DFT results

[r2SCAN+rVV10 shifted to the HSE06 gap] orthorhombic Sr2CsCl5 (space group #71): static refractive index n(0) = 1.67, optical dielectric constant = 2.78, real part of the complex refractive index at 589 nm = 1.69, optical anisotropy Δn in the long-wavelength limit = 0.012, birefringence at 589 nm = 0.013, constringence = 50
[r2SCAN+rVV10 shifted to the HSE06 gap] tetragonal Al2BePo4 (space group #82): static refractive index n(0) = 3.05, optical dielectric constant = 9.32, real part of the complex refractive index at 589 nm = 3.55, optical anisotropy Δn in the long-wavelength limit = 0.031, birefringence at 589 nm = 0.012, energy at which direct absorption first reaches 1 per micrometre = 1.67 eV
[r2SCAN shifted to the HSE06 gap] tetragonal Ga3CuAs2Se2 (space group #115): static refractive index n(0) = 3.10, optical dielectric constant = 9.58, real part of the complex refractive index at 589 nm = 3.39, optical anisotropy Δn in the long-wavelength limit = 0.063, birefringence at 589 nm = 0.237, energy at which direct absorption first reaches 1 per micrometre = 1.01 eV
[r2SCAN+rVV10 shifted to the HSE06 gap] rhombohedral scandium sesquiselenide (Sc2Se3) (space group #166): static refractive index n(0) = 2.69, optical dielectric constant = 7.23, real part of the complex refractive index at 589 nm = 3.01, optical anisotropy Δn in the long-wavelength limit = 0.227, birefringence at 589 nm = 0.325, energy at which direct absorption first reaches 1 per micrometre = 2.73 eV